According to mBEEF, Al₈In₂N₈SbAs (P-4, #81) (remark: doubtful: it includes the strain energy of another functional's geometry) has an energy of mixing from InAl4N4As and InAl4N4Sb in the I-4 structure of 6.185 meV/atom.